BaMg5P4 (P-3m1, no. 164) by r2SCAN meta-GGA -> density 2.86 g/cm³, energy above competing phases 31 meV/atom, cohesive energy 3.36 eV/atom
PrHfF7 (P21, no. 4) by r²SCAN0 -> density 5.01 g/cm³, energy above competing phases 29 meV/atom